First-principles data

α-quartz SiO2 (P3221), C on O's site next to Ga on Si's site, charge 0, spin 1/2, about C1 symmetry, nucleus: O with 2 Si at 1.61 Å, 2.8 Å from the atom with the most spin / r2SCAN on HSE06 geometries / eQV_zz/h at the ¹⁷O nucleus -4.18 MHz / local spin population from Voronoi analysis 0.015 electrons